Calculated properties

We ran ωB97X-D3(BJ) on the gas-phase protolysis Cu(dmap)2 + CH3OH → Cu(CH3O)(dmap) + Hdmap (Hdmap: 1-dimethylamino-2-propanol, dmap: 1-dimethylamino-2-propoxide) and found that its distance between the newly bonded Cu and O atoms in the first product is 1.79 angstrom, its Mayer bond order of the new Cu-O bond in the first product is 0.91, its Hirshfeld atomic charge of copper in product 1 is 0.61 e, its H-O distance (new bond, second product) is 0.97 angstrom and its Mayer bond index for the H-O bond formed in the second product is 0.96.
We ran ωB97X-D3(BJ) on the gas-phase protolysis Cu(dmap)2 + H2O2 → Cu(dmap)(OOH) + Hdmap (Hdmap: 1-dimethylamino-2-propanol, dmap: 1-dimethylamino-2-propoxide) and found that its internuclear separation of the reacting Cu–O bond in the first reactant is 1.88 angstrom, its MBO(Cu–O) for the reacting bond in the first reactant is 1.17, its q(Cu) (Hirshfeld, reactant 1) is 0.57 e, its reacting H-O bond distance in reactant 2 is 0.97 angstrom and its second-reactant Mayer bond order for the H–O bond that undergoes reaction is 0.98.